SiH3N(CH3)2 adsorbed on Si-terminated NiSi2(111) precovered with 15.6 Si per nm², 1.15 nm² cell
functional: rev-vdW-DF2
remark: the surface itself rearranges; the layer rearranges into a lower form than its reference
nearest surface Si distance from adsorbate N: 1.98 angstrom
C–N bond length in the adsorbate: 1.50 angstrom
N–Si bond length in the adsorbate: 1.84 angstrom
longest intra-adsorbate Si-H bond length: 1.49 angstrom